With PET-OMat-S+D3(BJ) (machine-learned potential), we obtain for In2GaAlP4 (I-4) an E_form of -0.34 eV per atom.

Calculations on rhombohedral Cu₃HgS₃Te (R3m, No. 160) with PBEsol yield an E_form of -0.14 eV per atom.

With TM, we obtain for hexagonal Pt₃BaB₂ (P6/mmm, No. 191) (remark: doubtful: it includes the strain energy of another functional's geometry) an E_form of -0.37 eV per atom.

With SevenNet-0 (machine-learned potential), we obtain for orthorhombic AlCuRu (Fmmm, No. 69) (remark: doubtful: it relaxed to a cell whose proportions differ from the given one's by over 8%) an E_form of -0.08 eV per atom.

With PET-OMAD-S (machine-learned potential), we obtain for orthorhombic ordered PbGe₀.₅Si₃.₅ (Imm2, No. 44) an E_form of 0.23 eV per atom.

With MACE-MPA-0 (machine-learned potential), we obtain for Sr2BaBN3 (P4/mmm) an E_form of -0.90 eV per atom.

Calculations on TePBr (P3m1) with rev-vdW-DF2 yield an E_form of -0.20 eV per atom.

Calculations on cubic NiPdSb (F4̄3m, No. 216) with r2SCAN yield an E_form of -0.22 eV per atom.

With PET-OMAD-S (machine-learned potential), we obtain for rhombohedral ordered CdS₀.₆Te₀.₄ (R3m, No. 160) an E_form of -0.49 eV per atom.

With r2SCAN, we obtain for orthorhombic MoNbB₂ (Amm2, No. 38) an E_form of -0.70 eV per atom.

With rSCAN, we obtain for cubic Cu₄YIn (F4̄3m, No. 216) an E_form of -0.30 eV per atom.

With PET-OMAD-S (machine-learned potential), we obtain for monoclinic Ga₂InP₂As (Cm, No. 8) an E_form of -0.30 eV per atom.

With PBEsol, we obtain for monoclinic ThCs₂Cl₄IBr (Cm, No. 8) an E_form of -2.08 eV per atom.

Calculations on cubic ordered In₀.₇₅Al₀.₂₅Bi (P4̄3m, No. 215) with PET-OMat-S+D3(BJ) (machine-learned potential) yield an E_form of 0.14 eV per atom.

With r2SCAN, we obtain for tetragonal MnPd₂Hf (I4/mmm, No. 139) an E_form of -0.59 eV per atom.

Calculations on VNb2C2 (R-3m) with r2SCAN yield an E_form of -0.60 eV per atom.